Computed values

Formula & Space group & Case & Method & Remark & Result \\
\hline
BiFeMoP & P3m1, No. 156 & strained +2.25% in shear between [0001] and [1-100] & PBE & doubtful: it includes the strain energy of another functional's geometry & energy difference ΔE with respect to the unstrained lattice 2.325 meV atom⁻¹ \\
NaInO2 & R-3m & +0.8% biaxial strain in the (0001) plane & PBEsol & - & energy difference ΔE with respect to the unstrained lattice 1.173 meV atom⁻¹; mean in-plane stress (negative in compression) 2.100 GPa \\